First-principles data

BaSnGeO5 (C2/c) / r²SCAN shifted to the HSE06 gap / absorption threshold for vertical transitions at α = 1 μm⁻¹ 4.48 eV / calculated absorption edge offset above Eg 0.42 eV / absorption threshold for vertical transitions at α = 10 μm⁻¹ 5.27 eV / coefficient of direct absorption for 589 nm light 0.00 per μm / ideal PCE at 0.5 μm absorber thickness (direct transitions only) 0.0 %
orthorhombic OsRbCl2F6 (Pmmn) / r²SCAN+rVV10 / average Bader volume of Rb 26.2 Å³ / average Bader volume of Os 10.5 Å³ / average Bader volume of Cl 28.1 Å³ / average Bader volume of F 16.4 Å³